orthorhombic lead zirconium titanium oxide Pb₃ZrTi₂O₉ (space group Cmmm), at 1.5 GPa | DFT (r2SCAN) | volume 12.9 Å³/atom